First-principles data

rev-vdW-DF2 run on rhombohedral GeSe (R3m), sheet, 3 layers (remark: doubtful) finished: thickness d from the bottommost to the topmost atom = 9.445 Å, average interlayer spacing = 4.025 Å
PBEsol run on sulvanite copper niobium sulfide (P-43m), iridium atom occupying a niobium lattice site, 1-in-4 replacement finished: a-axis length = 5.428 Å, average distance from the dopant site to its 4 nearest neighbors = 2.248 Å, ΔV_atom/V_atom = 0.354 %
optB88-vdW run on ZnMg4O5 (R-3m), gold atom occupying a zinc lattice site, 1-in-4 replacement (remark: doubtful: it includes the strain energy of another functional's geometry) finished: ΔE_sub = 5.12 eV
PBE run on β-Sn (I41/amd), (101) surface, 14.2 Å film finished: D(E) averaged from about 0.2 eV below to about 0.2 eV above E_F = 0.488 states/eV per atom
PBE run on Ti4C3N (R-3m), neutral C vacancy (site 2 of 2), 32-atom cell, from the pure elements finished: defect formation energy = 1.01 eV
PBEsol run on Ga3NPAs (Cm), (010) surface plane, d_slab = 3.7 Å finished: mean nearest-neighbor separation = 2.021 Å, slab thickness between the outermost nuclei = 2.994 Å, minimum atomic pair distance r_min = 1.848 Å
PBE run on Al2NiCo (P4/mmm), (110) surface plane, d_slab = 11.9 Å finished: computed energy gap = 0.00 eV
PBE run on hübnerite (manganese tungstate), (001) surface plane, d_slab = 7.5 Å finished: ionization energy = 5.15 eV
PET-OMat-S (machine-learned potential) run on Mg2SSe (P-4m2), chlorine atom occupying a selenium lattice site, 1-in-8 replacement finished: ΔE_sub = 0.11 eV
PBE run on Al2GaInN4 (Pm), carbon atom occupying a nitrogen lattice site (next to 3 Al and 1 Ga), C doping level: 6.25% finished: a-axis length = 5.261 Å, b = 3.267 Å, c-axis lattice parameter = 5.710 Å, average distance from the dopant site to its 4 nearest neighbors = 2.032 Å, ΔV_atom/V_atom = 1.027 %
PBE run on Hf2CSi (Pmn21), (100) surface, 9.6 Å film finished: D(E) averaged from about 0.2 eV below to about 0.2 eV above E_F = 0.376 states/eV per atom
optB86b-vdW run on BeZnO2 (P3m1), (11-20) surface, 5.9 Å film (remark: doubtful: it includes the strain energy of another functional's geometry) finished: surface formation energy = 0.86 J/m^2